First-principles data

| Compound | Symmetry | System | Theory | Remark | Log10 of the equilibrium pairing constant (the pairs' concentration over the product of the lone atoms', all per host atom, in dilute solution at 100 °C) | Log10 of the equilibrium pairing constant (the pairs' concentration over the product of the lone atoms', all per host atom, in dilute solution at 400 °C) |
|---|---|---|---|---|---|---|
| iridium (Ir) | Fm-3m | Ru-O pair (Ru on Ir's site and O off-centre on a vacant Ir site), 108-atom host supercell | r2SCAN | not checked against measurements; may include binding to the vacancy beside O; only an order of magnitude, with no vibrational entropy | 3.7 | 2.3 |